| Formula | Space group | Functional | Result |
|---|---|---|---|
| CuRh<sub>5</sub>Zr<sub>6</sub> | Immm, No. 71 | r²SCAN | plasma frequency 4.53 eV; rms Fermi velocity 3.70 ×10⁵ m/s; resistivity times mean free path 9.82 ×10⁻¹⁶ Ω m²; lowest plasma frequency 4.20 eV; highest plasma frequency 4.96 eV; resistivity times mean free path along best axis 8.13 ×10⁻¹⁶ Ω m² |
| AuIn<sub>2</sub>Pt | P-3m1, No. 164 | r²SCAN | states at Fermi level with spin-orbit coupling 0.37 per eV per atom |
| Ti3Pd12Ag | P4/mmm | r²SCAN | plasma frequency 3.50 eV; rms Fermi velocity 4.04 ×10⁵ m/s; resistivity times mean free path 19.0 ×10⁻¹⁶ Ω m²; lowest plasma frequency 2.38 eV; highest plasma frequency 3.94 eV; resistivity times mean free path along best axis 16.0 ×10⁻¹⁶ Ω m² |
| Pd5Pt6Ag | Immm | r²SCAN | bulk modulus 213 GPa |
| PdScZn<sub>2</sub> | Cmcm, No. 63 | r²SCAN | permittivity at 633 nm (ε1) -4.7; permittivity at 633 nm (ε2) 17 |
| Mn<sub>2</sub>Se<sub>6</sub>Ta | C2/m, No. 12 | r²SCAN+rVV10 | mean Bader basin volume (Mn) 10.4 Å³; mean Bader basin volume (Ta) 13.2 Å³; mean Bader basin volume (Se) 27.2 Å³ |
| TiCuGaAl | Pmmm | r²SCAN | electrons per atom (filled shells, Ti 3d) 3.1; band centre from the Fermi level (filled shells, Ti 3d) -1.70 eV; electrons per atom (filled shells, Cu 3d) 9.7; band centre from the Fermi level (filled shells, Cu 3d) -3.33 eV; electrons per atom (filled shells, Ga 4s) 1.1; band centre from the Fermi level (filled shells, Ga 4s) -6.97 eV |
| Ba8In2Si | C2/m | r²SCAN | magnetic moment 0.18 μB/atom |
| Zr3Rh2PdZn2Al | Amm2 | r²SCAN | states at the Fermi level 0.74 per eV per atom |
| S<sub>2</sub>Ta<sub>3</sub>Te<sub>4</sub> | P3m1, No. 156 | r²SCAN+rVV10 | nearest neighbours (Ta–S) 2.53 Å; nearest neighbours (Ta–Te) 2.77 Å |
| As<sub>4</sub>BeGe<sub>2</sub>Zn | I-42m, No. 121 | r²SCAN | quadrupole coupling size (Zn) 2.30 MHz; highest NQR line (Zn) 0.689 MHz; field gradient Vzz (Ge) -0.44 ×10²¹ V/m²; field gradient's asymmetry (Ge) 0.00; quadrupole coupling size (Ge) 2.07 MHz; highest NQR line (Ge) 0.346 MHz |
| LaMgSi | P4/nmm, No. 129 | r²SCAN | permittivity at 633 nm (ε1) 15; permittivity at 633 nm (ε2) 27 |
| Al<sub>2</sub>PdV | P4/mmm, No. 123 | r²SCAN | plasma frequency 2.93 eV; rms Fermi velocity 3.67 ×10⁵ m/s; resistivity times mean free path 22.7 ×10⁻¹⁶ Ω m²; lowest plasma frequency 2.57 eV; highest plasma frequency 3.55 eV; resistivity times mean free path along best axis 18.1 ×10⁻¹⁶ Ω m² |
| CrO<sub>6</sub>ScV<sub>2</sub> | P1, No. 1 | r²SCAN+U | distance to the next valence band of its spin 0.06 eV |
| CoRu5Al6 | Immm | r²SCAN | mean Bader basin volume (Co) 15.9 Å³; mean Bader basin volume (Ru) 22.0 Å³; mean Bader basin volume (Al) 5.0 Å³ |
| CoLa<sub>3</sub>O<sub>6</sub> | Cmc2<sub>1</sub>, No. 36 | r²SCAN+U shifted to the HSE06 gap | refractive index at 589 nm (along a) 2.01; refractive index at 589 nm (along b) 2.07; refractive index at 589 nm (along c) 2.11 |
| Li6Cr2O7 | P-1 | HSE06 | sizes of the largest moments within atomic spheres (Cr) 1.62 μB |
| ordered BaSb<sub>0.5</sub>As<sub>0.5</sub> | Cmcm, No. 63 | HSE06 | calculated band gap 0.00 eV |
| CsCl-type HNa | - | HSE06 | calculated least direct gap 5.72 eV; calculated band gap with spin-orbit coupling 1.88 eV |
| Tutton salt K<sub>2</sub>Zn(SeO<sub>4</sub>)<sub>2</sub>·6H<sub>2</sub>O | - | r²SCAN | field gradient Vzz (K) 0.65 ×10²¹ V/m²; field gradient's asymmetry (K) 0.85; quadrupole coupling size (K) 0.951 MHz; highest NQR line (K) 0.529 MHz; field gradient Vzz (Zn) -4.13 ×10²¹ V/m²; field gradient's asymmetry (Zn) 0.06 |
| CrF<sub>6</sub>Li<sub>2</sub>Na | R3, No. 146 | r²SCAN+U | Curie temperature 0.47 K; mean field temperature 0.59 K; Curie Weiss temperature 0.59 K; magnon bandwidth 0.14 meV; spin wave stiffness 0.49 meV Å²; exchange stiffness 0.01 pJ/m |
| Ba<sub>3</sub>In<sub>2</sub>Rh<sub>7</sub> | R-3m, No. 166 | r²SCAN | nearest neighbours (Rh–Rh) 2.68 Å; nearest neighbours (Rh–In) 2.70 Å; nearest neighbours (Ba–Rh) 3.20 Å; nearest neighbours (Ba–In) 3.33 Å |
| NiRu<sub>4</sub>Sc<sub>5</sub> | P4/mmm, No. 123 | r²SCAN | permittivity at 633 nm (ε1) 2.3; permittivity at 633 nm (ε2) 8.9 |
| Sm4GaSbS9 | Aea2 | r²SCAN | formation energy -1.81 eV/atom |
| CuNbS<sub>3</sub> | Cmcm, No. 63 | r²SCAN | reflectance (450 nm) 45 %; reflectance (550 nm) 44 %; reflectance (633 nm) 43 %; reflectance (650 nm) 42 % |
| Y6ScIn | P4/mmm | r²SCAN | shear modulus 26.8 GPa; Young's modulus 67.2 GPa; Poisson ratio 0.26; density 4.77 g/cm³; hydrostatic bulk modulus 45.9 GPa; universal anisotropy index 0.56 |
| LaRh<sub>2</sub>Sn<sub>4</sub> | Pnma, No. 62 | r²SCAN | shear modulus 47.2 GPa; Young's modulus 122 GPa; Poisson ratio 0.30; density 8.93 g/cm³; hydrostatic bulk modulus 98.4 GPa; universal anisotropy index 0.24 |
| Au<sub>3</sub>Ba<sub>3</sub>Cu | Imm2, No. 44 | r²SCAN | unscreened plasma energy of free electrons 3.17 eV; least unscreened plasma energy over polarisations 2.84 eV; lowest plasmon 7.25 eV; plasmonic quality −ε1/ε2 at 633 nm 0.28; sunlight absorbed by an opaque piece 48 %; daylight through a 10 nm film 41 % |
| LiO<sub>4</sub>Ti<sub>2</sub> | P2/m, No. 10 | r²SCAN+U | resistivity times mean free path along worst axis 386 ×10⁻¹⁶ Ω m²; spin polarisation of current 23 % |
| AgBiS<sub>3</sub>Sr | P2<sub>1</sub>/m, No. 11 | r²SCAN+rVV10 | bulk over shear modulus 2.03; longitudinal sound speed 3.91 km/s; transverse sound speed 2.13 km/s; mean sound speed 2.38 km/s; Debye temperature 244 K; minimum lattice thermal conductivity 0.54 W/(m K) |
| Cr<sub>7</sub>O<sub>12</sub>Ti | P1, No. 1 | r²SCAN+U | bulk modulus 228 GPa |
| BeS<sub>4</sub>Zn<sub>3</sub> | R3m, No. 160 | GW (G0W0 from r²SCAN) | calculated band gap 4.18 eV |